DFT results

a-InGaZnO$_4$ (cooling rate 270 K/ps), Ga atom (bonded to 4 O at 1.81 to 1.87 Å), pristine, quenched model 1
functional: r2SCAN with semicore states
remark: such values missed their lab check; a learned potential made the glass
⁷¹Ga QCC (C_Q): -9.3 MHz